Simulation summary

Crystal & Space group & Functional & Modulus of elasticity in shear [GPa] & Elastic modulus [GPa] & experiment \\
\hline
Y(OH)$_2$Cl & P2$_1$/m & r2SCAN+rVV10 & 29 & 75 & - \\
Y$_3$NiAlSe$_7$ & P6$_3$ & DFT-r2SCAN & 31 & 78 & - \\
MgBeSe$_2$ & Pna2$_1$ & DFT-r2SCAN & 29 & 76 & - \\
Sc$_5$ZrCo$_4$ & P4/mmm & DFT-r2SCAN & 54 & 135 & - \\
Lu$_3$Os$_4$Si$_{13}$ & Pm$\bar{3}$n & DFT-r2SCAN & 96 & 238 & - \\
HfFeAl & Cmcm & DFT-r2SCAN & 91 & 221 & - \\
BaY$_2$O$_2$ & I4/mmm & DFT-r2SCAN & 18 & 47 & - \\
Al3O3N & R-3m & DFT-r2SCAN & 150 & 370 & Al3O3N (spinel, Fd-3m): Young's modulus = 330 GPa (298 K) \\
α-Pt$_2$Si & - & DFT-r2SCAN & 75 & 203 & - \\
TiTa$_2$C$_3$ & P$\bar{3}$m1 & DFT-r2SCAN & 225 & 543 & - \\
LaPd$_5$Sb & R$\bar{3}$ & r2SCAN+rVV10 & 35 & 97 & - \\
Sr$_2$Ta$_2$O$_7$ & P2$_1$/c & DFT-r2SCAN & 76 & 189 & - \\
CuScSeS & P3m1 & DFT-r2SCAN & 33 & 89 & - \\
wolframite-type MnMoO4 & P2/c & r2SCAN+U & 40 & 109 & - \\
ZnNi4O8 & R-3m & r2SCAN+U & 65 & 166 & - \\
melilite-type Sr$_2$CoGe$_2$O$_7$ & - & DFT-r2SCAN & 34 & 89 & - \\
Ba2InGaO5 & Imma & DFT-r2SCAN & 54 & 139 & - \\
tetragonal GeS$_2$ & I$\bar{4}$2d & r2SCAN+rVV10 & 17 & 42 & GeS2 (amorphous): shear modulus = 6.06 GPa (glass, listed for glass transition range), Young's modulus = 20 GPa \\
beta-GaO(OH) & - & r2SCAN+rVV10 & 106 & 260 & - \\
Th$_3$CoSi$_2$ & Pnma & DFT-r2SCAN & 41 & 105 & - \\
Ag$_4$HgGe$_2$S$_7$ & Cc & DFT-r2SCAN & 14 & 39 & - \\
Y2Co2SiC & Immm & DFT-r2SCAN & 51 & 136 & - \\
α-Li$_2$O & - & r2SCAN+rVV10 & 77 & 179 & Young's modulus = 140 GPa (ceramic) \\
Li$_4$WO$_5$ & I4 & DFT-r2SCAN & 63 & 148 & - \\